Computed values

PBEsol ΔSCF on r2SCAN+rVV10 geometries predicts that a surface O atom (bonded to H and Hf, and to Si of the adsorbate; 1.3 Å below the adsorbate-free surface's top heavy atom) beside intact adsorbed SiH2 on amorphous HfO2 bearing 6.7 OH groups per square nanometer (surface coverage 0.84 nm⁻²) (remark: its lab check passed, but had no case like this; one small patch, and a learned potential made the glass; at best metastable, as a reacted form is lower; a bond of the surface opens) has a core-level O 1s binding energy (from the vacuum level of the adsorbate-free surface, calibrated to one measured line) of 537.03 eV and a core-level O 1s binding-energy shift (relative to the substrate's own line) of 2.51 eV.